Calculations on a free-standing (111) film of 2 cation layers cut from polar orthorhombic (Pca21) Hf0.5Zr0.5O2 (polar axis c, Hf and Zr in alternate planes, with 4 H2O taken up on each face per 45 Å² cell) with r2SCAN+rVV10 (remark: not checked against measurements) yield an average M–(μ_2-OH) bond length at the P− surface of 2.14 Å, a mean Bader charge of μ_2-OH on the face at the negative end of the polarization of -0.69 e, a mean Bader charge of H2O bound to no cations (at the polarization's negative face) of 0.00 e, a d_avg(H₂O–cation) for 1-coordinate H₂O at the negative polar surface of 2.32 Å and an average Bader charge of H₂O coordinated to 1 cation on the negatively polarized surface of 0.02 e.